Computed values

Within PBEsol on HSE06 geometries, a vacancy of O next to a vacancy of Ti in tetragonal SrTiO3 [I4/mcm] (charge -1, spin 1/2, on the O site with 4 Sr and 2 Ti at a mean 2.49 Å, about C1 symmetry, nucleus: Sr with 11 O at 2.49 to 2.92 Å, 2.49 Å from the atom with the most spin) (remark: this charge is never the stable one; some of the distortion may be the host's own) is found to have a ⁸⁷Sr QCC (eQV_zz/h) of -28.0 MHz and an integrated spin magnetization in the atom's Voronoi volume of -0.003 electrons.